Relaxed structures from a DFT study of Si on Ga's site at the As core of the Frank partial of vacancy type in GaAs (F-43m)

They can include metastable forms and reference structures, such as a clean host or a free molecule. Learned potentials proposed many of the starting structures, and made any amorphous part.

The defect in the dipole's cell (As308Ga307Si), relaxed in r2SCAN:
616
Lattice="21.3215 -21.2769 -1.8854 20.0624 21.2769 1.9412 0 0 16.0337" pbc="T T T"
As 23.972 -11.875 0.047
Ga 26.291 -11.042 0.024
As 26.293 -8.582 0.031
Ga 28.541 -7.617 0.004
As 33.072 -7.458 0.031
Ga 7.874 -6.612 0.043
Ga 35.275 -6.262 0.048
As 28.512 -5.207 0.02
As 14.827 -4.922 0.041
Ga 24.01 -4.54 0.039
As 7.926 -4.154 0.035
Ga 30.557 -3.883 0.032
As 35.281 -3.735 0.047
Ga 3.365 -2.95 0.021
As 24.105 -2.106 0.037
Ga 29.545 -1.696 0.032
Ga 19.542 -1.167 0.046
Ga 26.369 -1.22 0.021
As 3.514 -0.467 0.012
As 37.711 -0.353 0.043
Ga 8.45 0.115 0.028
As 19.109 -18.341 0.088
Ga 21.498 -17.581 0.088
As 21.587 -15.116 0.069
Ga 23.946 -14.34 0.054
Ga 16.95 -14.096 0.075
As 17.002 -11.629 0.069
Ga 19.35 -10.945 0.064
Ga 12.436 -10.391 0.069
As 19.379 -8.494 0.062
As 12.444 -7.939 0.08
Ga 21.703 -7.752 0.051
Ga 14.807 -7.361 0.05
As 21.708 -5.305 0.052
Ga 17.18 -4.321 0.059
Ga 10.278 -3.51 0.114
Ga 37.641 -2.85 0.051
As 17.22 -1.901 0.058
Ga 12.565 -0.604 0.193
Ga 14.975 2.131 0.222
As 12.634 1.781 0.841
As 10.337 -1.208 0.868
Ga 9.475 7.558 1.784
As 7.36 6.181 1.936
As 14.095 7.655 1.922
As 9.537 10.021 1.874
As 16.31 11.028 1.947
Ga 11.686 11.328 1.91
Ga 27.461 -14.29 2.029
As 27.475 -11.786 2.038
Ga 29.689 -10.627 2.011
As 29.763 -8.162 2.029
Ga 25.152 -7.766 2.037
Ga 31.894 -6.788 2.038
As 25.151 -5.314 2.04
Ga 27.411 -4.387 2.024
As 31.889 -4.273 2.038
As 4.494 -3.835 2.03
Ga 6.876 -3.141 2.022
Ga 34.057 -2.934 2.044
As 20.676 -2.011 2.048
As 27.73 -1.955 2.028
Ga 22.988 -1.244 2.04
As 7.043 -0.631 2.014
As 34.068 -0.304 2.037
Ga 4.748 0.315 2.036
Ga 38.959 0.455 2.042
Ga 31.879 0.996 2.027
As 22.994 1.185 2.041
Ga 25.302 1.959 2.028
As 4.964 2.818 2.009
As 32.16 3.48 2.019
Ga 7.386 3.597 2.004
Ga 34.546 4.034 2.021
As 25.307 4.368 2.018
As 18.546 4.532 2.04
Ga 27.653 4.936 2.016
Ga 20.833 5.312 2.023
As 34.654 6.522 2.011
As 27.728 7.371 2.001
As 20.851 7.751 1.989
Ga 30.109 7.876 2.005
Ga 23.165 8.492 1.993
Ga 16.338 8.586 1.96
As 30.127 10.334 1.996
As 23.192 10.934 1.978
Ga 25.533 11.621 1.986
Ga 18.615 11.871 1.96
As 25.57 14.065 1.978
As 18.64 14.327 1.951
Ga 20.982 15.112 1.96
As 21.051 17.57 1.951
As 22.677 -18.405 2.1
Ga 17.941 -17.487 2.091
As 25.118 -15.144 2.066
As 18.065 -15.007 2.079
Ga 20.428 -14.276 2.074
As 20.481 -11.811 2.067
As 13.548 -11.33 2.067
Ga 22.818 -11.044 2.054
Ga 15.9 -10.703 2.07
As 22.842 -8.585 2.052
As 15.918 -8.249 2.067
As 8.971 -7.561 2.051
Ga 18.269 -7.616 2.066
Ga 11.342 -7.009 2.092
As 18.289 -5.178 2.066
As 11.358 -4.569 2.097
Ga 20.605 -4.448 2.056
Ga 13.741 -4.105 2.078
As 13.797 -1.711 2.063
Ga 16.14 -1.084 2.096
As 16.275 1.314 2.094
Ga 18.532 2.102 2.063
Ga 13.994 5.26 2.123
As 11.575 4.738 2.537
As 12.754 1.497 3.362
As 10.852 6.876 3.663
Ga 12.896 8.274 3.904
As 12.893 10.709 3.922
Ga 15.132 11.772 3.949
As 15.15 14.25 3.941
As 17.504 17.601 3.944
Ga 19.875 18.404 3.95
As 19.976 20.881 3.933
Ga 26.277 -11.038 4.042
As 26.283 -8.577 4.045
Ga 28.516 -7.584 4.026
As 33.076 -7.469 4.041
Ga 7.864 -6.623 4.048
As 28.498 -5.184 4.037
Ga 24.012 -4.542 4.046
As 7.904 -4.155 4.04
Ga 30.555 -3.879 4.04
As 35.28 -3.735 4.046
Ga 3.344 -2.957 4.023
As 24.101 -2.107 4.047
Ga 29.543 -1.694 4.02
Ga 26.368 -1.226 4.041
As 3.454 -0.473 4.011
As 37.71 -0.351 4.046
Ga 1.136 0.399 4.003
As 30.539 0.502 4.037
Ga 35.363 0.517 4.031
As 26.404 1.156 4.041
Ga 21.87 2.025 4.048
Ga 15.04 2.109 4.019
As 8.558 2.596 4.031
As 35.62 3.05 4.029
Ga 3.75 3.655 3.988
As 28.74 4.124 4.04
As 21.922 4.459 4.034
Ga 31.13 4.485 4.035
Ga 24.228 5.201 4.039
Ga 17.434 5.349 4.042
As 31.214 6.944 4.014
Ga 33.581 7.487 4.017
As 24.276 7.63 3.998
As 17.441 7.782 3.984
Ga 26.616 8.286 3.985
Ga 19.736 8.591 3.995
As 26.644 10.718 3.983
As 19.749 11.037 3.972
Ga 29.019 11.263 3.999
Ga 22.075 11.803 3.98
As 22.118 14.256 3.969
Ga 24.47 14.976 3.98
Ga 17.468 15.132 3.952
As 19.105 -18.34 4.1
Ga 21.495 -17.58 4.104
As 21.581 -15.115 4.084
Ga 23.939 -14.339 4.072
Ga 16.948 -14.1 4.081
As 23.962 -11.873 4.062
As 17.002 -11.631 4.074
Ga 19.35 -10.946 4.071
Ga 12.449 -10.408 4.072
As 19.38 -8.495 4.068
As 12.465 -7.966 4.071
Ga 21.704 -7.753 4.058
Ga 14.822 -7.367 4.091
Ga 35.276 -6.264 4.055
As 21.71 -5.306 4.058
As 14.851 -4.931 4.1
Ga 17.199 -4.326 4.084
Ga 10.282 -3.656 4.138
Ga 37.639 -2.848 4.058
As 17.278 -1.909 4.086
Ga 19.581 -1.163 4.065
Ga 12.705 -0.798 4.079
Ga 8.218 0.084 4.08
As 19.573 1.268 4.09
As 15.175 4.503 4.082
Ga 11.035 3.067 4.244
As 10.345 -1.234 4.734
Ga 28.619 1.833 4.797
Ga 9.557 7.322 5.782
As 9.6 9.874 5.83
As 7.349 6.143 5.893
As 13.994 7.516 5.937
Ga 11.686 11.308 5.923
Ga 27.497 -14.312 6.04
As 27.49 -11.804 6.032
Ga 29.72 -10.673 5.957
As 29.776 -8.192 6.003
Ga 31.892 -6.785 6.037
Ga 27.407 -4.378 6.044
As 31.89 -4.268 6.044
As 4.471 -3.844 6.032
Ga 6.844 -3.163 6.044
As 27.744 -1.949 6.043
As 6.921 -0.636 6.048
As 34.131 -0.333 6.047
Ga 4.659 0.333 6.017
Ga 31.94 0.876 6.037
As 22.952 1.172 6.05
Ga 25.23 1.919 6.036
As 4.951 2.819 5.991
As 32.157 3.417 6.028
Ga 7.379 3.589 5.999
Ga 34.532 4.024 6.032
As 25.347 4.348 6.026
Ga 27.677 5.068 6.022
Ga 20.814 5.298 6.038
As 34.653 6.513 6.024
As 27.713 7.465 6.009
As 20.86 7.739 5.995
Ga 30.111 7.89 6.014
Ga 16.248 8.514 5.977
Ga 23.172 8.489 6
As 30.136 10.341 6.005
As 23.191 10.929 5.986
As 16.282 10.977 5.959
Ga 25.535 11.595 5.993
Ga 18.591 11.845 5.972
As 25.565 14.045 5.985
As 18.625 14.307 5.961
Ga 20.967 15.099 5.968
As 21.034 17.56 5.96
As 22.692 -18.404 6.109
Ga 17.939 -17.486 6.102
As 25.139 -15.147 6.071
As 18.061 -15.004 6.09
Ga 20.423 -14.274 6.087
As 20.478 -11.809 6.078
As 13.546 -11.327 6.086
Ga 22.814 -11.041 6.067
Ga 15.904 -10.723 6.084
As 22.839 -8.581 6.065
As 15.93 -8.277 6.085
Ga 25.148 -7.76 6.05
As 8.975 -7.567 6.054
Ga 18.275 -7.627 6.08
Ga 11.363 -7.086 6.081
As 25.149 -5.309 6.053
As 18.299 -5.193 6.084
As 11.407 -4.662 6.073
Ga 20.611 -4.458 6.069
Ga 13.74 -4.006 6.097
Ga 34.074 -2.948 6.052
As 20.676 -2.024 6.075
As 13.843 -1.56 6.123
Ga 22.984 -1.255 6.058
Ga 16.195 -1.033 6.085
Ga 38.947 0.455 6.059
As 16.065 1.369 6.125
Ga 18.395 2.111 6.075
As 18.515 4.537 6.065
Ga 13.903 5.063 6.072
As 12.106 3.423 6.392
As 10.364 -1.193 7.298
Ga 28.62 1.835 7.27
As 10.703 6.86 7.841
Ga 8.317 0.189 7.931
Ga 12.83 8.194 7.933
As 12.875 10.659 7.933
As 15.141 14.242 7.949
Ga 26.291 -11.042 8.043
As 26.293 -8.582 8.047
Ga 28.54 -7.616 8.022
As 33.071 -7.458 8.048
As 28.511 -5.206 8.037
As 7.917 -4.163 8.036
Ga 30.556 -3.883 8.049
Ga 10.283 -3.613 7.971
Ga 3.353 -2.952 8.037
Ga 29.545 -1.696 8.049
Ga 26.37 -1.22 8.04
As 3.477 -0.468 8.042
Ga 1.151 0.399 8.024
As 30.537 0.502 8.036
As 26.406 1.16 8.032
As 8.581 2.817 8.031
As 35.619 3.049 8.04
Ga 3.774 3.652 7.999
As 28.739 4.13 8.01
As 21.927 4.455 8.038
Ga 31.129 4.485 8.017
Ga 24.231 5.198 8.012
As 31.214 6.944 8.017
Ga 33.58 7.49 8.027
As 24.273 7.628 8.01
As 17.45 7.781 7.978
Ga 26.613 8.282 8.03
Ga 19.743 8.589 7.989
As 26.642 10.714 8.008
As 19.75 11.035 7.977
Ga 29.016 11.257 8.007
Ga 15.11 11.755 7.955
Ga 22.075 11.8 7.986
As 22.113 14.252 7.976
Ga 24.463 14.967 7.981
Ga 17.461 15.128 7.961
As 17.498 17.599 7.953
Ga 19.871 18.404 7.961
As 19.968 20.882 7.957
As 19.111 -18.34 8.107
Ga 21.502 -17.581 8.109
As 21.588 -15.116 8.088
Ga 23.947 -14.341 8.076
Ga 16.95 -14.097 8.096
As 23.972 -11.875 8.066
As 17.004 -11.631 8.092
Ga 19.351 -10.946 8.085
Ga 12.437 -10.402 8.094
As 19.382 -8.496 8.086
As 12.452 -7.952 8.105
Ga 21.704 -7.752 8.072
Ga 14.815 -7.373 8.082
Ga 7.872 -6.629 8.054
Ga 35.275 -6.262 8.066
As 21.711 -5.306 8.075
As 14.845 -4.936 8.084
Ga 24.011 -4.541 8.06
Ga 17.194 -4.327 8.085
As 35.28 -3.735 8.065
Ga 37.639 -2.849 8.071
As 24.107 -2.106 8.061
As 17.243 -1.907 8.103
Ga 19.559 -1.169 8.085
Ga 12.659 -0.584 8.073
As 37.708 -0.352 8.07
Ga 35.362 0.517 8.063
As 19.574 1.262 8.05
Ga 21.87 2.021 8.053
Ga 10.711 4.353 8.149
As 15.124 4.518 8.112
Ga 17.396 5.352 8.074
Ga 14.97 2.114 8.222
As 12.61 1.746 8.856
Ga 9.477 7.558 9.808
As 7.36 6.186 9.948
As 14.094 7.65 9.937
As 9.538 10.02 9.893
Ga 11.687 11.328 9.928
Ga 29.69 -10.628 10.031
As 29.762 -8.162 10.046
Ga 27.412 -4.386 10.042
As 4.505 -3.829 10.039
Ga 6.893 -3.152 10.034
As 27.733 -1.954 10.047
As 7.122 -0.641 9.98
Ga 4.794 0.318 10.013
Ga 31.878 0.996 10.045
Ga 25.301 1.958 10.046
As 4.972 2.82 10.018
As 32.16 3.48 10.037
Ga 7.384 3.61 10.025
Ga 34.546 4.034 10.043
As 25.306 4.366 10.036
Ga 27.651 4.935 10.034
Ga 20.831 5.31 10.04
As 34.655 6.521 10.036
As 27.728 7.368 10.018
As 20.848 7.748 10.006
Ga 30.108 7.873 10.022
Ga 23.163 8.489 10.01
Ga 16.338 8.582 9.977
As 30.127 10.329 10.014
As 23.19 10.931 9.995
As 16.308 11.024 9.964
Ga 25.531 11.616 10.001
Ga 18.613 11.868 9.978
As 25.567 14.061 9.989
As 18.638 14.324 9.969
Ga 20.978 15.109 9.978
As 21.043 17.567 9.969
As 22.692 -18.407 10.118
Ga 17.943 -17.489 10.11
As 25.126 -15.151 10.084
As 18.067 -15.009 10.098
Ga 20.43 -14.278 10.094
Ga 27.467 -14.294 10.051
As 20.484 -11.813 10.086
As 27.477 -11.789 10.055
As 13.545 -11.321 10.098
Ga 22.82 -11.046 10.072
Ga 15.9 -10.706 10.093
As 22.845 -8.587 10.071
As 15.919 -8.254 10.098
Ga 25.154 -7.767 10.055
As 8.965 -7.555 10.067
Ga 18.269 -7.617 10.089
Ga 11.32 -6.964 10.075
Ga 31.893 -6.788 10.056
As 25.154 -5.315 10.059
As 18.29 -5.179 10.095
As 11.323 -4.498 10.063
Ga 20.606 -4.449 10.079
As 31.888 -4.273 10.055
Ga 13.716 -4.106 10.093
Ga 34.056 -2.934 10.062
As 20.679 -2.012 10.085
As 13.707 -1.686 10.085
Ga 22.99 -1.244 10.067
Ga 16.104 -1.068 10.104
As 34.066 -0.304 10.057
Ga 38.961 0.456 10.07
As 22.994 1.183 10.059
As 16.265 1.321 10.106
Ga 18.531 2.099 10.075
As 18.543 4.528 10.057
Ga 13.995 5.255 10.132
As 11.579 4.716 10.537
As 12.755 1.458 11.404
As 10.857 6.857 11.681
Ga 12.896 8.267 11.921
As 12.893 10.705 11.938
Ga 28.517 -7.584 12.043
Ga 3.372 -2.951 12.044
Ga 29.544 -1.694 12.033
Si 12.595 -0.799 12.032
As 3.539 -0.47 12.029
Ga 8.373 0.08 12.003
Ga 1.191 0.395 12.02
As 8.555 2.607 12.038
As 35.621 3.049 12.048
Ga 3.768 3.643 12.014
As 31.213 6.946 12.033
Ga 33.578 7.493 12.041
As 24.276 7.631 12.014
As 17.438 7.776 12.001
Ga 26.616 8.288 12.001
Ga 19.735 8.588 12.012
As 26.645 10.721 12
As 19.75 11.037 11.989
Ga 29.02 11.265 12.013
Ga 15.131 11.77 11.966
Ga 22.077 11.804 11.996
As 15.15 14.249 11.958
As 22.123 14.259 11.985
Ga 24.478 14.979 11.995
Ga 17.469 15.132 11.971
As 17.507 17.602 11.962
Ga 19.879 18.404 11.972
As 19.981 20.881 11.97
As 19.112 -18.341 12.117
Ga 21.503 -17.584 12.121
As 21.586 -15.119 12.1
Ga 23.944 -14.344 12.089
Ga 16.949 -14.102 12.099
As 23.965 -11.877 12.079
As 17.003 -11.634 12.092
Ga 26.28 -11.041 12.06
Ga 19.351 -10.948 12.089
Ga 12.436 -10.361 12.088
As 26.285 -8.58 12.063
As 19.382 -8.497 12.087
As 12.434 -7.901 12.088
Ga 21.706 -7.755 12.076
As 33.077 -7.47 12.057
Ga 14.803 -7.354 12.105
Ga 7.875 -6.6 12.069
Ga 35.277 -6.264 12.071
As 21.713 -5.309 12.078
As 28.499 -5.184 12.054
As 14.82 -4.913 12.122
Ga 24.015 -4.543 12.064
Ga 17.177 -4.32 12.098
As 7.924 -4.132 12.059
Ga 30.556 -3.88 12.058
As 35.281 -3.736 12.063
Ga 10.288 -3.547 12.122
Ga 37.641 -2.849 12.076
As 24.107 -2.109 12.068
As 17.223 -1.899 12.105
Ga 19.545 -1.161 12.082
Ga 26.372 -1.225 12.059
As 37.71 -0.352 12.067
As 30.537 0.502 12.053
Ga 35.363 0.517 12.051
As 26.404 1.156 12.059
As 19.566 1.269 12.106
Ga 21.866 2.023 12.063
Ga 15.055 2.097 12.052
As 28.74 4.125 12.057
As 15.163 4.494 12.098
As 21.92 4.458 12.051
Ga 31.129 4.486 12.053
Ga 24.226 5.201 12.056
Ga 17.427 5.341 12.058
Ga 11.013 3.075 12.271
As 10.404 -1.186 12.701
Ga 28.619 1.834 12.813
Ga 9.563 7.315 13.808
As 9.603 9.869 13.847
As 7.357 6.137 13.914
Ga 11.687 11.306 13.94
As 27.493 -11.807 14.05
Ga 29.72 -10.674 13.972
As 29.776 -8.192 14.019
Ga 4.79 0.309 14.045
As 4.978 2.809 14.016
As 32.157 3.417 14.044
Ga 7.4 3.579 14.038
Ga 34.532 4.025 14.05
As 25.348 4.35 14.042
Ga 27.678 5.072 14.039
As 34.653 6.514 14.042
As 13.999 7.525 13.955
As 27.715 7.47 14.026
As 20.862 7.742 14.012
Ga 30.113 7.897 14.03
Ga 16.252 8.52 13.995
Ga 23.175 8.494 14.016
As 30.133 10.351 14.023
As 23.197 10.935 14.003
As 16.286 10.983 13.976
Ga 25.542 11.607 14.01
Ga 18.595 11.85 13.988
As 25.576 14.059 14.002
As 18.633 14.312 13.977
Ga 20.977 15.105 13.986
As 21.054 17.566 13.976
As 22.7 -18.406 14.127
Ga 17.94 -17.487 14.116
As 25.143 -15.151 14.087
As 18.063 -15.006 14.105
Ga 20.425 -14.276 14.101
Ga 27.502 -14.317 14.059
As 20.48 -11.811 14.094
As 13.539 -11.31 14.092
Ga 22.815 -11.043 14.082
Ga 15.9 -10.719 14.095
As 22.842 -8.583 14.081
As 15.921 -8.272 14.093
Ga 25.15 -7.762 14.067
Ga 18.269 -7.624 14.091
As 8.976 -7.548 14.077
Ga 11.348 -6.99 14.118
Ga 31.893 -6.787 14.054
As 25.151 -5.31 14.07
As 18.288 -5.189 14.093
As 11.337 -4.548 14.134
Ga 20.604 -4.458 14.08
Ga 27.409 -4.378 14.061
As 31.89 -4.269 14.061
Ga 13.682 -3.97 14.101
As 4.503 -3.829 14.053
Ga 6.887 -3.135 14.073
Ga 34.073 -2.95 14.069
As 20.665 -2.023 14.08
As 27.747 -1.95 14.06
As 13.689 -1.491 14.091
Ga 22.978 -1.254 14.069
Ga 16.098 -1.029 14.095
As 7.098 -0.627 14.056
As 34.129 -0.334 14.063
Ga 38.963 0.455 14.071
Ga 31.938 0.875 14.054
As 22.95 1.173 14.065
Ga 25.229 1.92 14.052
Ga 18.395 2.109 14.095
As 18.51 4.537 14.083
Ga 13.902 5.077 14.091
Ga 20.812 5.299 14.055
As 16.062 1.374 14.158
As 12.112 3.44 14.393
Ga 28.619 1.836 15.287
As 10.711 6.844 15.863
Ga 1.179 0.396 16.028
As 26.405 1.161 16.048
Ga 3.783 3.645 16.016
As 28.739 4.132 16.026
Ga 31.13 4.486 16.033
Ga 24.232 5.202 16.028
As 31.213 6.947 16.032
Ga 33.577 7.5 16.038
As 24.276 7.633 16.026
As 17.456 7.791 15.996
Ga 12.826 8.193 15.952
Ga 26.617 8.29 16.046
Ga 19.749 8.596 16.006
As 12.876 10.659 15.95
As 26.646 10.723 16.026
As 19.757 11.042 15.994
Ga 29.02 11.273 16.025
Ga 15.111 11.757 15.971
Ga 22.082 11.808 16.003
As 15.143 14.243 15.966
As 22.125 14.261 15.993
Ga 24.478 14.982 16.002
Ga 17.465 15.13 15.977
As 17.507 17.601 15.968
Ga 19.883 18.404 15.976
As 19.993 20.881 15.964
As 30.536 0.503 16.053
Ga 35.364 0.515 16.075
As 19.573 1.264 16.069
Ga 21.871 2.022 16.07
As 8.606 2.797 16.066
As 35.62 3.047 16.054
As 15.129 4.534 16.132
As 21.927 4.457 16.053
Ga 17.398 5.363 16.092
Ga 10.711 4.322 16.18
